Computed values

PBE0-D3(BJ)//ωB97X-D3(BJ) predicts that gaseous InF (name: indium monofluoride) (remark: not checked against measurements) has a vertical ionization energy of 9.96 eV, an adiabatic ionization energy of 9.91 eV, a vertical electron affinity of 0.25 eV, an adiabatic electron affinity of 0.29 eV and an anion vertical detachment energy of 0.32 eV.
r²SCAN-D4//ωB97X-D3(BJ) gives gaseous TeI3 (name: tellurium triiodide) (remark: not checked against measurements) a vertical ionization energy of 7.85 eV, an adiabatic ionization energy of 7.43 eV and an adiabatic electron affinity of 3.59 eV.
ωB97M-V//ωB97X-D3(BJ) predicts that gaseous ZnCl(NiPr2) (name: chloro(diisopropylamido)zinc) (remark: not checked against measurements) has a vertical ionization energy of 7.77 eV, an adiabatic ionization energy of 7.53 eV, an adiabatic electron affinity of 0.39 eV and an anion vertical detachment energy of 1.64 eV.
CCSD(T)//ωB97X-D3(BJ) gives gaseous RuOCl (name: chlorooxoruthenium) (remark: not checked against measurements; a ground state's spin is unsure; lacks the spin-orbit correction) a vertical ionization energy of 9.50 eV.
PBE0-D3(BJ)//ωB97X-D3(BJ) predicts that gaseous InCl(OMe) (name: chloro(methoxo)indium) (remark: not checked against measurements) has a vertical ionization energy of 8.66 eV, an adiabatic ionization energy of 7.80 eV, a vertical electron affinity of 2.25 eV, an adiabatic electron affinity of 2.86 eV and an anion vertical detachment energy of 3.24 eV.
B2GP-PLYP-D3(BJ)//ωB97X-D3(BJ) predicts that gaseous CuCp(C2H4) (name: (cyclopentadienyl)(ethylene)copper) (remark: not checked against measurements) has a vertical ionization energy of 7.58 eV and an adiabatic ionization energy of 7.48 eV.
r²SCAN-D4//ωB97X-D3(BJ) predicts that gaseous GaH2Br (name: bromodihydridogallium) (remark: this method's mean absolute error is over its lab check's limit) has a vertical ionization energy of 10.19 eV.
PBE0-D3(BJ)//ωB97X-D3(BJ) gives gaseous SbH2(SMe) (name: dihydrido(methanethiolato)antimony) (remark: not checked against measurements) a vertical ionization energy of 8.83 eV, an adiabatic ionization energy of 8.37 eV, an adiabatic electron affinity of 0.34 eV and an anion vertical detachment energy of 1.06 eV.
ωB97M-V//ωB97X-D3(BJ) predicts that gaseous Cu(acac)(N2) (name: (acetylacetonato)(dinitrogen)copper) (remark: not checked against measurements) has a vertical ionization energy of 8.15 eV and an adiabatic ionization energy of 7.75 eV.
PBE0-D3(BJ)//ωB97X-D3(BJ) predicts that gaseous BMe2(NHtBu) (name: (tert-butylamino)dimethylborane) has a vertical ionization energy of 9.08 eV.
CCSD(T)//ωB97X-D3(BJ) predicts that gaseous Si(OMe)3 (name: trimethoxosilicon) (remark: not checked against measurements) has a vertical ionization energy of 7.61 eV, an adiabatic ionization energy of 6.03 eV, a vertical electron affinity of 0.55 eV, an adiabatic electron affinity of 1.43 eV and an anion vertical detachment energy of 2.32 eV.
r²SCAN-D4//ωB97X-D3(BJ) predicts that gaseous SnMe3(OSiH3) (name: trimethyl(siloxo)tin) (remark: not checked against measurements) has a vertical ionization energy of 9.10 eV and an adiabatic ionization energy of 8.66 eV.
ωB97M-V//ωB97X-D3(BJ) predicts that gaseous Zn(OMe)2 (name: dimethoxozinc) (remark: not checked against measurements) has a vertical ionization energy of 9.87 eV, an adiabatic ionization energy of 9.46 eV, an adiabatic electron affinity of 0.41 eV and an anion vertical detachment energy of 1.66 eV.
ωB97M-V//ωB97X-D3(BJ) gives gaseous InMe(OSiMe3) (name: methyl(trimethylsiloxo)indium) (remark: not checked against measurements) a vertical ionization energy of 7.55 eV, an adiabatic ionization energy of 6.39 eV, a vertical electron affinity of 1.49 eV, an adiabatic electron affinity of 1.95 eV and an anion vertical detachment energy of 2.29 eV.
ωB97M-V//ωB97X-D3(BJ) predicts that gaseous CrOCl3 (name: trichlorooxochromium) (remark: not checked against measurements; unsure, as CCSD(T) disagrees; the double hybrid and the other functionals disagree) has a vertical ionization energy of 10.63 eV, an adiabatic ionization energy of 10.34 eV and an anion vertical detachment energy of 5.06 eV.
r²SCAN-D4//ωB97X-D3(BJ) predicts that gaseous AlFI2 (name: fluorodiiodoaluminium) (remark: this method's mean absolute error is over its lab check's limit) has a vertical ionization energy of 9.55 eV.
r²SCAN-D4//ωB97X-D3(BJ) predicts that gaseous SbHF2 (name: difluorohydridoantimony) (remark: not checked against measurements) has a vertical ionization energy of 10.66 eV, an adiabatic ionization energy (the cation is rearranged) of 9.34 eV, an adiabatic electron affinity of 1.15 eV and an anion vertical detachment energy of 2.86 eV.
B2GP-PLYP-D3(BJ)//ωB97X-D3(BJ) predicts that gaseous YMe3 (name: trimethylyttrium) (remark: not checked against measurements) has a vertical ionization energy of 8.38 eV, an adiabatic ionization energy of 7.72 eV, a vertical electron affinity of 0.64 eV, an adiabatic electron affinity of 0.79 eV and an anion vertical detachment energy of 0.84 eV.
PBE0-D3(BJ)//ωB97X-D3(BJ) predicts that gaseous SnCl4(thf) (name: tetrachloro(tetrahydrofuran)tin) (remark: not checked against measurements) has a vertical ionization energy of 10.24 eV, an adiabatic ionization energy (the cation is in loosely held pieces) of 9.19 eV, a vertical electron affinity of 0.98 eV, an adiabatic electron affinity (the anion is in loosely held pieces) of 2.30 eV and an anion vertical detachment energy (the anion is in loosely held pieces) of 3.90 eV.
r²SCAN-D4//ωB97X-D3(BJ) predicts that gaseous SiH(SH) (name: hydrido(sulfanyl)silicon) (remark: not checked against measurements) has a vertical ionization energy of 8.96 eV, an adiabatic ionization energy of 8.60 eV, a vertical electron affinity of 0.80 eV, an adiabatic electron affinity of 0.99 eV and an anion vertical detachment energy of 1.06 eV.
CCSD(T)//ωB97X-D3(BJ) predicts that gaseous RuBr2(CO)2 (name: dibromodicarbonylruthenium) (remark: not checked against measurements) has a vertical ionization energy of 9.19 eV, a vertical electron affinity of 2.19 eV, an adiabatic electron affinity of 3.25 eV and an anion vertical detachment energy of 4.56 eV.
r²SCAN-D4//ωB97X-D3(BJ) predicts that gaseous BBr3(CO) (name: tribromo(carbonyl)boron) (remark: not checked against measurements) has a vertical ionization energy of 9.67 eV, an adiabatic ionization energy of 9.66 eV, a vertical electron affinity of 0.78 eV, an adiabatic electron affinity of 1.93 eV and an anion vertical detachment energy of 3.07 eV.
PBE0-D3(BJ)//ωB97X-D3(BJ) predicts that gaseous PH2(NHtBu) (name: (tert-butylamino)phosphine) (remark: not checked against measurements) has a vertical ionization energy of 8.78 eV and an adiabatic ionization energy of 7.72 eV.
PBE0-D3(BJ)//ωB97X-D3(BJ) predicts that gaseous BH2(PH3) (name: dihydrido(phosphine)boron) (remark: not checked against measurements) has a vertical ionization energy of 7.06 eV, an adiabatic ionization energy of 6.84 eV, an adiabatic electron affinity (the anion is rearranged) of 2.76 eV and an anion vertical detachment energy (the anion is rearranged) of 3.19 eV.
PBE0-D3(BJ)//ωB97X-D3(BJ) gives gaseous SbCl3(PH3) (name: trichloro(phosphine)antimony) (remark: not checked against measurements) a vertical ionization energy of 9.58 eV, a vertical electron affinity of 0.39 eV, an adiabatic electron affinity (the anion is in loosely held pieces) of 1.81 eV and an anion vertical detachment energy (the anion is in loosely held pieces) of 3.64 eV.
r²SCAN-D4//ωB97X-D3(BJ) gives gaseous ReO2Cl (name: chlorodioxorhenium) (remark: not checked against measurements) a vertical ionization energy of 9.71 eV, an adiabatic ionization energy of 9.54 eV, a vertical electron affinity of 2.12 eV, an adiabatic electron affinity of 2.38 eV and an anion vertical detachment energy of 2.49 eV.
r²SCAN-D4//ωB97X-D3(BJ) predicts that gaseous AlMeCl2 (name: dichloro(methyl)aluminium) (remark: this method's mean absolute error is over its lab check's limit) has a vertical ionization energy of 10.67 eV.
r²SCAN-D4//ωB97X-D3(BJ) gives gaseous Zn(NHMe)2 (name: bis(methylamido)zinc) (remark: not checked against measurements) a vertical ionization energy of 7.56 eV and an adiabatic ionization energy of 7.27 eV.
B2GP-PLYP-D3(BJ)//ωB97X-D3(BJ) gives gaseous SO2Br2 (name: dibromodioxosulfur) (remark: not checked against measurements) a vertical ionization energy of 11.23 eV, an adiabatic ionization energy of 10.91 eV, a vertical electron affinity of 1.65 eV, an adiabatic electron affinity of 3.18 eV and an anion vertical detachment energy of 4.22 eV.
CCSD(T)//ωB97X-D3(BJ) gives gaseous TiCl3(SMe) (name: trichloro(methanethiolato)titanium) (remark: not checked against measurements) a vertical ionization energy of 9.81 eV and an adiabatic ionization energy of 9.32 eV.
r²SCAN-D4//ωB97X-D3(BJ) predicts that gaseous LuF3 (name: lutetium trifluoride) (remark: not checked against measurements) has a vertical ionization energy of 12.34 eV, an adiabatic ionization energy of 12.13 eV, a vertical electron affinity of 1.11 eV, an adiabatic electron affinity of 1.29 eV and an anion vertical detachment energy of 1.45 eV.
CCSD(T)//ωB97X-D3(BJ) predicts that gaseous GaCl(NMe3) (name: chloro(trimethylamine)gallium) (remark: not checked against measurements) has a vertical ionization energy of 8.40 eV and an adiabatic ionization energy of 7.68 eV.